r2SCAN gives interstitial B at the 90° Shockley partial in Si in Fd-3m (Burgers vector 1/6⟨112⟩, line along ⟨110⟩, glide plane (111), core structure: glide set, with the single-period reconstruction, one defect per 15.4 Å of line) (remark: this method missed its lab check) a dislocation binding energy with the Fermi level at the middle of the band gap, positive if attractive, defect charge +1 in the bulk and 0 at the dislocation core of 2.10 eV, an Eb to the dislocation (q = +1, Eb > 0 attractive) of 1.67 eV, an Eb to the dislocation (q = 0, Eb > 0 attractive) of 2.40 eV and an Eb to the dislocation (q = -1, Eb > 0 attractive) of 2.58 eV.
r2SCAN predicts that Si on Ga's site at the As core of the 30° Shockley partial in gallium(III) arsenide in #216 (Burgers vector 1/6⟨112⟩, line along ⟨110⟩, glide plane (111), core structure: glide set, with its core atoms paired along the line, one defect per 16.0 Å of line) (remark: this method missed its lab check in Si; includes the potential of a charged line, which depends on the cell) has an Eb to the dislocation (q = +1, Eb > 0 attractive) of 0.07 eV.